Simulation summary

With DD-PBE0 on HSE06 geometries, we obtain for the (Ti_Si–Si_N) defect complex in β-trisilicon tetranitride (charge +2, spin 3/2, on the N site with 3 Si at a mean 1.74 Å, about Cs symmetry, nucleus: N with 3 Si at 1.74 to 1.76 Å and 1 Ti at 2.75 Å, 2.75 Å from the atom with the most spin, mean of 2 alike) (remark: the ground state is unsure) an isotropic ¹⁴N hfcc of 5.11 MHz, a dipolar hyperfine coupling T of ¹⁴N (A∥ = A_iso + 2T) of 0.63 MHz, a ¹⁴N quadrupole coupling constant e²qQ/h of -1.79 MHz and a Voronoi atomic spin population ρ of 0.042 electrons. With r²SCAN on HSE06 geometries, we obtain for the point defect Ir_Al in 2H-aluminium nitride (charge -1, spin 3/2, about C3v symmetry, nucleus: N with 3 Al at 1.84 Å and 1 Ir at 2.10 Å, 2.1 Å from the atom with the most spin) (remark: in a test radical the isotropic part was over 25% off the all-electron value) an isotropic ¹⁴N hfcc of 4.46 MHz and a dipolar hyperfine coupling T of ¹⁴N (A∥ = A_iso + 2T) of 0.78 MHz. With PBEsol on HSE06 geometries, we obtain for Be on Ga's site next to a vacancy of N in wurtzite GaN in P63mc (charge +1, spin 1/2, about C3v symmetry, nucleus: N with 1 Be at 1.71 Å and 3 Ga at 1.94 to 1.97 Å, 3.3 Å from the atom with the most spin, mean of 3 alike) (remark: this charge is never the stable one) an isotropic ¹⁴N hfcc of 1.72 MHz, a dipolar hyperfine coupling T of ¹⁴N (A∥ = A_iso + 2T) of 0.31 MHz, a ¹⁴N quadrupole coupling constant e²qQ/h of -0.86 MHz and a Voronoi atomic spin population ρ of 0.007 electrons. With HSE06, we obtain for the point defect Cr_B in cubic boron nitride in F-43m, #216 (charge 0, spin 3/2, about C2v symmetry, nucleus: N with 4 B at 1.53 to 1.57 Å, 3.99 Å from the atom with the most spin, mean of 2 alike) an isotropic ¹⁴N hfcc of 1.96 MHz, a dipolar hyperfine coupling T of ¹⁴N (A∥ = A_iso + 2T) of 0.25 MHz, a ¹⁴N quadrupole coupling constant e²qQ/h of -0.58 MHz, an EFG asymmetry parameter η of 0.06, a Voronoi atomic spin population ρ of 0.010 electrons and a local s-channel spin population (PAW-sphere projection) of 0.002 electrons.